DFT results

Formula  System  Theory  Remark  Isotropic ¹⁷O hyperfine coupling [MHz]  Principal ¹⁷O hyperfine value (smallest in size) [MHz]  Principal ¹⁷O hyperfine value (middle in size) [MHz]  Principal ¹⁷O hyperfine value (largest in size) [MHz]
a-InGaZnO4 (low density, 5.53 g/cc)  O atom (neighbours In at 2.06 Å (which has 5 O), In at 2.08 Å (5 O), In at 2.11 Å (5 O); 2.65 Å from the defect) at interstitial H (charge 0; as H on metal; nearest metals In at 2.1 Å, In at 2.7 Å, In at 2.8 Å, Zn at 3.0 Å and In at 3.4 Å)  DFT-r2SCAN  a learned potential made the glass; this form is never the stable one in HSE06  -3.3  1.5  1.5  -13.0